Calculated properties

a-SiO2 with OH:Si = 1:6 (Si36O75H6 cell), one H2O molecule, at one supercell's bottleneck, ringed by 7 Si and 7 O atoms and centred 1.8 Å from the nearest atom of the empty host, with a closest H–O contact of 1.76 Å by PBE0-D3(BJ) on r²SCAN+rVV10 geometries (remark: not checked against measurements; the glass is a bond-switching model; a lower path may be missing) -> gas permeation barrier, taken as the maximum insertion energy along the easiest path through the glass with respect to the free gas 0.64 eV, overall diffusion barrier along the optimal minimum-energy path (MEP) through the glass, referenced to the lowest-energy site 1.32 eV
normal-density SiO2 continuous random network generated by bond switching, one H2 molecule, at one supercell's bottleneck, ringed by 8 Si and 8 O atoms and centred 2.12 Å from the nearest atom of the empty host, with a closest H–O contact of 2.41 Å by PBE0-D3(BJ) on r²SCAN+rVV10 geometries (remark: the same calculation in r2SCAN+rVV10 missed its lab check on average over such films; the glass is a bond-switching model) -> gas permeation barrier, taken as the maximum insertion energy along the easiest path through the glass with respect to the free gas 0.29 eV, overall diffusion barrier along the optimal minimum-energy path (MEP) through the glass, referenced to the lowest-energy site 0.42 eV